Calculated properties

rev-vdW-DF2 run on 4H-SiC(0001) with 1 ML of H atop the surface Si atoms, band of the symmetric N-C stretch of CH3 bonded to N (mixed with the rock of CH3 bonded to N; 3 modes per cell) at the reacting site after the step Si-H* + Hf(NMe2)4 → Si-Hf(NMe2)3* + HNMe2, 1.0 nm² supercell (remark: not checked against measurements; the product may have lower forms) finished: infrared intensity (per cell, field normal to the surface) = 12 km/mol
HSE06 ΔSCF on r2SCAN geometries run on non-crystalline In-Ga oxide of metal composition In:Ga = 1:5, Ga atom (with a share of the trapped electrons; neighbours O at 1.82, 1.92 and 2.02 Å; nearest metal Ga at 2.56 Å; 1.54 Å from the defect) at an O vacancy (charge 0; the missing O was bonded to 3 Ga; nearest metals Ga at 1.5 Å, Ga at 1.8 Å, Ga at 2.4 Å, Ga at 2.9 Å and In at 3.6 Å) (remark: not checked against measurements; a learned potential made the glass) finished: core-level Ga 2p binding-energy shift (relative to its element's mean in the defect-free film) = -0.49 eV
rev-vdW-DF2 run on reaction Ru(C2H5)Cp(CO)2* → Ru(C2H5)(CO)2* + (Cp)* on Ru(10-15) precovered with 4.1 C2H5 per nm², 1.69 nm² surface supercell (remark: this method missed its lab check on clean surfaces' barriers; the barrier may be far too high, as the path may not begin at the reactant's lowest pose; the saddle has no imaginary mode on a rigid slab; any barrier to entering the layer is left out; DFT didn't follow the whole path) finished: energy of the transition state relative to the gas-phase reactant = -0.93 eV
HSE06 on HSE06+D3(BJ) geometries run on amorphous HfO₂ on single-layer WSe₂, Se atom (bonded to 3 W at 2.50 Å; 3.5 Å from the defect's centre; 1.4 Å into the monolayer WSe2 from the other interface) at a Se vacancy (charge -1; spin moment 1 μB; 1.6 Å into the monolayer WSe2 from the interface) in a stack (remark: one small model of the interface) finished: intrinsic-atomic-orbital (IAO) charge of Se (ground state) = -0.15 e
r2SCAN+rVV10 run on α-cristobalite SiO₂(101) surface with 4.9 single silanol groups per nm², band of the umbrella of CH3 bonded to C (one mode per cell) at the reacting site after the step O-MoCl4* + AlEt3 → O-MoEtCl3* + AlEt2Cl (earlier: MoCl5 binds at O-H and loses Cl as HCl), 1.6 nm² supercell (remark: such values missed their lab check in r2SCAN+rVV10; the product may have lower forms) finished: harmonic wavenumber = 1383 cm-1
PBEsol run on β-Si₃N₄(0001) covered with NH₂ (6.0 nm⁻²) and NH (6.0 nm⁻²), band of the scissor of NH2 bonded to Hf and Si (3 modes per cell) at the reacting site after the step N-H* + HfBr4 → N-HfBr3* + HBr, 1.5 nm² supercell (remark: not checked against measurements; the product may have lower forms) finished: infrared intensity (per cell, field normal to the surface) = 19 km/mol
B3LYP-D4/C-PCM with no outer waters run on aqueous [Ru(C₃H₃O₄)(H₂O)₄]⁺ ion, octahedral, singlet, ligand bound by 2 carboxyl O, protonated at carboxyl O; ligand, in any protonation state: malonate finished: shortest bond length from Ru to the ligand's carboxyl O = 2.071 Å, longest bond length from Ru to the ligand's carboxyl O = 2.080 Å, shortest bond length from Ru to water = 2.138 Å, longest bond length from Ru to water = 2.163 Å
r2SCAN run on Ni3Si (space group Pm-3m), interstitial Cl, most stable site, Cl next to 6 Ni finished: vibrational energy ħω of Cl in the fixed host (lowest of three modes) = 28 meV, vibrational energy ħω of Cl in the fixed host (middle of three modes) = 58 meV, vibrational energy ħω of Cl in the fixed host (highest of three modes) = 58 meV
DD-PBE0 on HSE06 geometries run on cubic diamond (C), Be–Mg defect pair (Be_{C}–Mg_{C}), charge 0, spin 1, about C3v symmetry, nucleus: C with 4 C at 1.51 to 1.55 Å, 1.51 Å from the atom with the most spin, mean of 6 alike finished: isotropic ¹³C hyperfine coupling a = -4.64 MHz, axial ¹³C hyperfine coupling b (A∥ = a + 2b) = 1.44 MHz, net spin on the atom (in its Voronoi cell) = 0.012 electrons
r2SCAN run on V at the Σ11 (332)[11̄0] STGB in bcc Mo, substituted for the most compressed Mo atom, one solute atom per 0.93 nm² of grain boundary (remark: this method missed its lab check) finished: segregation energy from a substitutional site in bulk Mo (negative if bound) = 0.07 eV
LDA run on t-phase ZrO₂ (P42/nmc) with 6.25% Ba (cation-site basis) and 3.12% compensating O vacancies (O-site basis), +2% biaxial strain relative to the polar phase's (111) plane, lowest-energy orientation for this phase, one Zr₃₀Ba₂O₆₂ SQS cell (remark: the same calculation in r2SCAN+rVV10 missed its lab check; the polar phase is strongly distorted; the tetragonal cell is distorted, and is tetragonal only on average) finished: energy relative to the polar Pca21 film = -20.0 meV per formula unit
PBE0-D3(BJ) run on the gas-phase reaction [IrCl(cod)]2 → 2 IrCl(cod), cod: 1,5-cyclooctadiene (remark: not checked against measurements) finished: dissociation enthalpy at 298 K = 255.4 kJ/mol
LAK on r2SCAN geometries run on amorphous indium gallium zinc oxide with an atomic ratio of In:Ga:Zn = 1:4:1, Ga atom (bonded to 4 O at 1.81 to 1.92 Å), melt-quench model no. 6, without defects (remark: such values missed their lab check; a learned potential made the glass; the sign means little, as η is near 1) finished: quadrupole coupling C_Q of ⁷¹Ga = -17.1 MHz
rev-vdW-DF2 run on 4-layer stack of MoSi2N4 in AbBcBbA CaAbAaC AbBcBbA BcCaCcB stacking, atomic planes listed from the bottom, A/B/C for anions and a/b/c for cations (remark: not checked against measurements) finished: lattice constant (fixed at the lone layer's) = 2.903 Å, electrostatic potential step (vacuum above minus below) = 137.2 mV, out-of-plane 2D polarization (positive upward) = 1.215 pC/m
RPBE run on Ru substituting for W at the coincidence interface of tetragonal WSi2(110) with Ta-terminated WC-type TaN(0001), one solute atom per 0.71 nm², matched at 4:9 surface cells, rotated by 0.2°, TaN strained by 3.1% and 2.3% (remark: the same calculation in r2SCAN missed its lab check; an idealized interface, with no sites tried inside the TaN; the conductor would break within itself first) finished: Rice-Wang change in the work of separation per solute atom (negative if embrittling) (solute on the TaN fracture surface) = 1.48 eV
G0W0@ωB97X-D3(BJ)//ωB97X-D3(BJ) run on gaseous ZnEtPh, name: ethyl(phenyl)zinc (remark: not checked against measurements) finished: binding energy of occupied level 8 (counted from the highest, with levels of like energy grouped) = 13.3 eV, binding energy of occupied level 9 (counted from the highest, with levels of like energy grouped) = 14.2 eV, binding energy of occupied level 10 (counted from the highest, with levels of like energy grouped) = 14.3 eV, binding energy of occupied level 11 (counted from the highest, with levels of like energy grouped) = 14.7 eV, binding energy of occupied level 12 (counted from the highest, with levels of like energy grouped) = 15.1 eV, binding energy of occupied level 13 (counted from the highest, with levels of like energy grouped) = 16.3 eV
r2SCAN+rVV10 run on GeSe with an amorphous structure, one H2 molecule (remark: not checked against measurements; a learned potential made the glass) finished: solution energy at the lowest site (from the free gas, negative if bound, median over 5 cells) = -0.01 eV, solution energy at the lowest site with zero-point energy (from the free gas, negative if bound, median over 5 cells) = 0.06 eV
DD-PBE0 on r2SCAN+rVV10 geometries run on Zr-site co-substituted BaZrO₃ perovskite (1 Sc + 1 Ta, 8-f.u. cell), energetically most favorable arrangement found, stress-free cell (P4/mmm) (remark: not checked against measurements; its symmetry isn't settled) finished: theoretical band gap = 4.63 eV
HSE06 on r2SCAN geometries run on non-crystalline Ga-Zn oxide of metal composition Ga:Zn = 5:1, O atom (neighbours Ga at 1.89 Å (which has 3 O), Ga at 1.98 Å (5 O), Ga at 2.06 Å (5 O); 3.02 Å from the defect) at an O vacancy (charge 0; the missing O was bonded to 3 Ga and 1 Zn; nearest metals Ga at 1.4 Å, Ga at 1.8 Å, Zn at 2.6 Å, Ga at 2.8 Å and Ga at 3.5 Å) (remark: such values missed their lab check; a learned potential made the glass; includes a lasting rearrangement of the glass; the sign means little, as η is near 1) finished: quadrupole coupling C_Q of ¹⁷O = -4.03 MHz, field-gradient asymmetry η = 1
HSE06 run on sinoite (Si₂N₂O), Mn substitutional on Si (Mn_{Si}), charge -2, spin 5/2, about C1 symmetry, nucleus: Si with 1 O at 1.64 Å and 3 N at 1.65 to 1.75 Å, 3.07 Å from the atom with the most spin (remark: the isotropic part lacks core polarization) finished: principal ²⁹Si hyperfine value (smallest in size) = -2.49 MHz, principal ²⁹Si hyperfine value (middle in size) = -2.78 MHz, principal ²⁹Si hyperfine value (largest in size) = -4.16 MHz
r2SCAN run on Co_Ni defect at the Σ9 (221)[11̄0] symmetric tilt GB in CsCl-type NiAl, with 4.06 solute atoms per square nanometre (remark: a lower structure may exist; the solute's site lies off the boundary plane; the functionals differ on the solute's moment) finished: magnetic moment of the Co solute = 0.55 μB
optB88-vdW on rev-vdW-DF2 geometries run on clean rhodium (111) surface, ordered monolayer of the phosphonic acid C11H23O3P (R-PO(OH)2 → RPO3H* + ½ H2, R = undec-10-enyl), packing density 4.02 molecules/nm², 1 per supercell (remark: not checked against measurements) finished: reaction energy per molecule (from the uncoated surface and the gas, negative if favourable) = -2.79 eV
PBEsol on HSE06 geometries run on wurtzite GaN, Fe–P defect pair (Fe_{Ga}–P_{N}), charge -1, spin 2, about Cs symmetry, nucleus: Ga with 4 N at 1.91 to 1.96 Å, 3.14 Å from the atom with the most spin, mean of 2 alike (remark: the isotropic part lacks core polarization) finished: isotropic ⁶⁹Ga hyperfine coupling a = 19.7 MHz, axial ⁶⁹Ga hyperfine coupling b (A∥ = a + 2b) = 0.96 MHz
DD-RSH-CAM run on Al₂SbAs (space group P4̄m2), Cl substitutional on Sb (Cl_{Sb}), ordered phase of the alloy (remark: a further charge may be stable) finished: highest stable charge = 2 e, lowest stable charge = 0.00 e
HSE06 run on Cl on O's site in amorphous In-Zn oxide (In:Zn = 2:1), mean over sites, Fermi level at the conduction band minimum, against ½Cl2 and ½O2 (remark: a learned potential made the glass; not checked against measurements; some sites trap no further electrons) finished: formation energy (charge +1) = 0.87 eV
r2SCAN-D4//ωB97X-D3(BJ) run on homogeneous gas-phase protolytic reaction between SiH₃F and H₂ producing SiH₄ and HF (remark: the same calculation in ωB97M-V missed its lab check on activation energies) finished: activation enthalpy at 298 K (from separated reactants, singlet path) = 229.1 kJ/mol
r2SCAN molecular dynamics run on initially bare TiN(100), then modified (added O: 16.8 per nm²), recoil ejection of O from the surface, kick along the outward normal to the O atom, which has 2 O-Ti bonds to the surface and lies 3.24 Å below the highest atom, 0.71 nm² cell at 0 K, one trajectory after a recoil of 10.56 eV finished: kinetic energy of the O along the normal (at 59.4 fs) = 1.04 eV, kinetic energy of the O along the normal (at 74.39 fs) = 0.99 eV, kinetic energy of the O along the normal (at 89.49 fs) = 0.98 eV
r2SCAN run on Cu (space group Fm3̄m), ordered alloy formed by replacing 1 out of every 16 Cu atoms with Y, Cu₁₅Y, no net charge, symmetry Im-3m, stretched along [110], other stresses zero finished: transverse strain (perpendicular to the load and to [001], at 6.2% tensile strain) = 1.4 %, transverse strain (perpendicular to the load and to [001], at 6.9% tensile strain) = 1.6 %, transverse strain (perpendicular to the load and to [001], at 7.5% tensile strain) = 1.8 %
r2SCAN run on non-crystalline Ga-Zn oxide of metal composition Ga:Zn = 1:2, O atom (bonded to 1 Ga and 3 Zn; 3.51 Å from the defect) at an O vacancy (charge 0; the missing O was bonded to 1 Ga and 2 Zn; nearest metals Ga at 1.5 Å, Zn at 1.5 Å, Zn at 2.1 Å, Ga at 3.2 Å and Zn at 3.4 Å) (remark: such values missed their lab check; a learned potential made the glass) finished: quadrupole coupling C_Q of ¹⁷O = -2.44 MHz, field-gradient asymmetry η = 0.40
transition-state theory on PBEsol run on Zr adatom at a close-packed Nb(110) step (remark: the same calculation in r2SCAN+rVV10 missed its lab check on barriers) finished: rate per path of hopping along the step's foot (25 °C) = 2.1e+07 s⁻¹, rate per path of hopping along the step's foot (100 °C) = 2.1e+08 s⁻¹, rate per path of hopping along the step's foot (250 °C) = 2.9e+09 s⁻¹, rate per path of hopping along the step's foot (400 °C) = 1.3e+10 s⁻¹
HSE06 on r2SCAN+rVV10 geometries run on polar orthorhombic Pca21 phase of Hf₀.₅Zr₀.₅O₂ codoped with nitrogen on 1.56% and fluorine on 1.56% of the anion sites, σ = 0, Hf₁₆Zr₁₆O₆₂NF SQS (one configuration), lowest path found for P reversal of 32 f.u., no constraint on the path finished: theoretical band gap (at the transition state) = 5.23 eV
r2SCAN+rVV10 run on HfF4(100), ligand transfer F* + Zn(CH3)2 → CH3* + ZnF(CH3), which hands CH3 to a top Hf atom (originally bonded to 6 F), 1.52 nm² cell (remark: this method missed its lab check on barriers; the saddle covers only part of the step; the saddle may be that of another motion) finished: activation barrier (from the adsorbed state) = 0.17 eV, transition-state energy (relative to the separated reactants) = -0.70 eV, reverse barrier (from the adsorbed products) = 0.15 eV, overall barrier (largest rise from any state to a later one, desorption included) = 2.04 eV